Simulation summary

Crystal  Space group  Case  Theory  Result
Sn2Si6C7Ge  Cm  neutral Sn vacancy (site 2 of 2), 32-atom cell  HSE06  mean density of states in a window of roughly ±0.4 eV centred on E<sub>F</sub> 0.120 states/eV per atom
orthorhombic Ag<sub>2</sub>Cu<sub>3</sub>Al<sub>8</sub>  Cmmm, No. 65  -  r2SCAN+D3(BJ)-ATM  mean density of states in a window of roughly ±0.4 eV centred on E<sub>F</sub> 0.238 states/eV per atom
Sc2PSe  Pmmn  -  SG4  mean density of states in a window of roughly ±0.4 eV centred on E<sub>F</sub> 0.377 states/eV per atom
hexagonal TaNbCN  P6<sub>3</sub>mc, No. 186  neutral V<sub>C</sub> center, calculated in a cell of 32 atoms  HSEsol  mean density of states in a window of roughly ±0.4 eV centred on E<sub>F</sub> 0.259 states/eV per atom
triclinic Zr<sub>2</sub>TaSe<sub>5</sub>Te  P1, No. 1  neutral Ta<sub>i</sub> center, calculated in a cell of 36 atoms  HSE06+D3(BJ)  mean density of states in a window of roughly ±0.4 eV centred on E<sub>F</sub> 0.315 states/eV per atom
hexagonal CaAg<sub>4</sub>Al<sub>6</sub>  P-6m2, No. 187  Cd<sub>Ag</sub> center (9-fold site), substituted fraction x = 1/12  HSE06  mean density of states in a window of roughly ±0.4 eV centred on E<sub>F</sub> 0.246 states/eV per atom
Ti<sub>2</sub>ZnN MAX phase  -  W<sub>Ti</sub> center, substituted fraction x = 1/16  r²SCAN  mean density of states in a window of roughly ±0.4 eV centred on E<sub>F</sub> 0.490 states/eV per atom
hexagonal Ca<sub>3</sub>RhGa<sub>3</sub>Ge<sub>2</sub>  P-62m, No. 189  neutral V<sub>Ga</sub> center, calculated in a cell of 27 atoms  r²SCAN  mean density of states in a window of roughly ±0.4 eV centred on E<sub>F</sub> 0.411 states/eV per atom
cubic RhZnSb  F-43m, No. 216  Si<sub>Sb</sub> center, substituted fraction x = 1/8  PBEsol  mean density of states in a window of roughly ±0.4 eV centred on E<sub>F</sub> 0.536 states/eV per atom
rhombohedral Zr<sub>4</sub>O  R-3, No. 148  neutral V<sub>Zr</sub> center (14-fold site), calculated in a cell of 30 atoms  HSE06  mean density of states in a window of roughly ±0.4 eV centred on E<sub>F</sub> 0.506 states/eV per atom
tetragonal SrCuAlN  P4/nmm, No. 129  -  SOGGA11  mean density of states in a window of roughly ±0.4 eV centred on E<sub>F</sub> 0.269 states/eV per atom
trigonal MoCrC<sub>2</sub>  P-3m1, No. 164  neutral V<sub>C</sub> center (site 1 of 2), calculated in a cell of 32 atoms  r²SCAN  mean density of states in a window of roughly ±0.4 eV centred on E<sub>F</sub> 0.510 states/eV per atom
FeIr7  I4/mmm  Cu substituting for Fe, 1 in 4  r²SCAN  mean density of states in a window of roughly ±0.4 eV centred on E<sub>F</sub> 0.828 states/eV per atom; DOS spin polarization near E<sub>F</sub> -1.65 %; total spin magnetic moment of the cell 4.592 μB; largest single-site spin moment (m<sub>max</sub>) 3.339 μB
TiTaMo2Co12  P-6m2  neutral Ta-on-Mo antisite, 48-atom cell  HSE06  mean density of states in a window of roughly ±0.4 eV centred on E<sub>F</sub> 0.433 states/eV per atom
perovskite calcium ferrate(IV)  Pnma, No. 62  neutral H<sub>i</sub> center, calculated in a cell of 40 atoms  PBEsol  mean density of states in a window of roughly ±0.4 eV centred on E<sub>F</sub> 0.370 states/eV per atom; DOS spin polarization near E<sub>F</sub> -34.48 %; total spin magnetic moment of the cell 25 μB; largest single-site spin moment (m<sub>max</sub>) 2.565 μB
LaSc2In3  P4/mmm  Ta substituting for Sc, 1 in 8  r²SCAN  mean density of states in a window of roughly ±0.4 eV centred on E<sub>F</sub> 0.813 states/eV per atom